DFT results

| crystal | symmetry | method | remark | mixing energy relative to Ta and Au in the Im-3m structure [meV/atom] |
|---|---|---|---|---|
| TaAu3 | Fm-3m | EAM (force field) | doubtful: the cell and its end members may not have kept one structure | 343.7 |